{"compound": "VCr2Ir5", "space_group": "Immm", "method": "r²SCAN", "lightness in the CIE L*a*b* color space": 84, "a* value": 0.00, "b*": -1, "chroma C*": 1}
{"compound": "SrMg2RuGa", "space_group": "P4/mmm", "method": "r²SCAN", "formation energy per atom [eV per atom]": -0.20}
{"compound": "Ca₈GaAl₂", "space_group": "C2/m", "method": "r²SCAN", "11 component of the elastic stiffness tensor in Voigt notation [GPa]": 47.9, "12 component of the elastic stiffness tensor in Voigt notation [GPa]": 13.9, "13 component of the elastic stiffness tensor in Voigt notation [GPa]": 13.6, "22 component of the elastic stiffness tensor in Voigt notation [GPa]": 62.9, "23 component of the elastic stiffness tensor in Voigt notation [GPa]": 18.6, "33 component of the elastic stiffness tensor in Voigt notation [GPa]": 49.9}
{"compound": "K₂GeSe₄", "space_group": "P2₁/c", "method": "r2SCAN + SOC", "valence-band spin splitting Δv [meV]": 0.00, "spin-splitting parameter α of the valence band [eV Å]": 0.00, "conduction-electron spin splitting [meV]": 0.00, "spin-splitting strength α in the conduction band [eV Å]": 0.00}